First-principles data

Calculations on interstitial Ni in W in Pm-3n with PBEsol on r²SCAN geometries (remark: not checked against measurements) yield an E$_{sol}$(Ni) vs. bulk Ni of 4.68 eV.
Calculations on vacancy-compensated La-doped zinc-blende Zn$_{0.67}$Mg$_{0.33}$O (La on 8.33% and vacancies on 4.17% of cation sites) (σ = 0, single SQS configuration, Zn$_{26}$Mg$_{16}$La$_4$O$_{48}$) with r²SCAN+rVV10 (remark: not checked against measurements) yield a unit-cell edge length a of 4.601 Å.
Calculations on a vacancy of Si in ZrSiO4 in I41/amd (charge 0, spin 1, about C1 symmetry, nucleus: Si with 4 O at 1.62 to 1.64 Å, 3.07 Å from the atom with the most spin) with DD-PBE0 on HSE06 geometries (remark: a lower, rearranged state exists; the state is in doubt; the isotropic part lacks core polarization) yield a ²⁹Si isotropic hf coupling (A$_{xx}$ + A$_{yy}$ + A$_{zz}$)/3 of 0.46 MHz and an axial spin-dipolar term b of the ²⁹Si A-tensor (A∥ = a$_{iso}$ + 2b) of -0.41 MHz.
Calculations on $\mathrm{I_{P}}$ in cubic AlP with DD-RSH-CAM (remark: a further charge may be stable) yield a maximum stable charge state of 2 e and a lowest stable charge state of 0.00 e.